[HSE06] LaCuO3 (Pbcm), (100) surface, 8.0 Å film: γ_surf = 0.79 J m-2